SrGeP2 (I-42d) by r2SCAN => distance to the next valence band 1.33 eV
RbCaAsO4 (Cmcm) by r2SCAN => distance to the next valence band 0.07 eV